First-principles data

Crystal, Symmetry, Method, Average volume per atom [A^3/atom]
Au3Al, Fmmm, r2SCAN, 16.7